DFT results

Task: estimate the DFT-PBEsol result for oxygen at a Σ5 coincidence-site-lattice symmetric tilt boundary in fcc Ir, (210) plane and [001] tilt axis (1.21 solutes per nm² of boundary) (remark: the same calculation in r2SCAN missed its lab check).
Answer: impurity segregation energy at its preferred segregation site, relative to its preferred site in bulk iridium (negative if bound) -1.55 eV